{"formula": "trigonal TaSnTiS6", "sg": "P3m1, No. 156", "case": "+1% uniaxial strain parallel to [11-20]", "xc": "HSE06+D3(BJ)", "density of states within about 0.2 eV of the Fermi level [states/eV per atom]": 0.228, "energy relative to the unstrained cell [meV/atom]": 0.830, "uniaxial stress, positive in tension [GPa]": 1.457}
{"formula": "Zr2AuGa3", "sg": "R-3m", "xc": "r2SCAN", "density of states within about 0.2 eV of the Fermi level [states/eV per atom]": 0.489}